Calculated properties

We ran PBE on MoWSe6 [P4cc] (remark: doubtful: it includes the strain energy of another functional's geometry) and found that its formation energy referenced to the P4/ncc phases of WSe<sub>3</sub> and MoSe<sub>3</sub> is -0.692 meV/atom.